First-principles data

Bi/Cu(111) (single adatom); r²SCAN+rVV10; adatom–Cu bond length (shortest) at the most stable site 2.60 Å; elevation above the unadsorbed surface's outermost atom at the energetically lowest site 2.10 Å; net atomic charge from Bader analysis at the most stable site 0.14 e; Hirshfeld spin moment (absolute value) of the adsorbed atom at its global-minimum adsorption site 0.00 Bohr magnetons; ΔE_hcp-fcc 0.023 eV